Calculated properties

Within GGA-PBEsol, Fe1 Pt2 V1 [P4/mmm] (remark: doubtful) is found to have a net moment of 0.23 μB/atom.
Co2 Cu1 Pd1 Pt1 Si1 [Pmm2] ((1,1) superlattice) was studied in GGA-PBEsol, where its net moment equals 0.45 μB/atom.
Within v2-sregTM, Am1 I6 La1 [P-3] ((2,2) superlattice) is found to have a net moment of 0.75 μB/atom.
Bi2 Eu4 O1 [I4/mmm] was studied in r²SCAN, where its net moment equals 4.00 μB/atom.
Within r²SCAN, Cu3 Ni1 Pd2 Pt2 [P4/mmm] ((2,2) superlattice) is found to have a net moment of 0.22 μB/atom.
Within r²SCAN, Ir3 Mn1 [P63/mmc] (remark: not the ground state) is found to have a net moment of 0.62 μB/atom.
Within LDA, Au1 Ni1 Pt1 Zn1 [P4/mmm] ((1,1) superlattice) is found to have a net moment of 0.00 μB/atom.
Within AM05, ZnCoPd6 [P-6m2] (1 + 1 superlattice) is found to have a net moment of 0.39 μB/atom.